{"formula": "amorphous As35Ge19S46", "xc": "a learned potential", "mass per unit volume [g/cm^3]": 3.309, "atom density [atoms/nm³]": 36.39, "average coordination number Z": 2.728}
{"formula": "non-crystalline Zr0.58La0.25Ti0.17O1.88", "xc": "r2SCAN", "remark": "a learned potential made the glass", "dielectric constant κ (static)": 24.7}
{"formula": "amorphous La41Al35Hf24 oxide", "xc": "r²SCAN with HSE06's shift", "remark": "a learned potential made the glass", "calculated optical gap E_opt from Tauc extrapolation [eV]": 5.61, "refractive index (633 nm)": 1.949}
{"formula": "amorphous B53Si29La18 oxynitride with 24% N", "xc": "r²SCAN with HSE06's shift", "remark": "a learned potential made the glass", "refractive index (633 nm)": 1.760}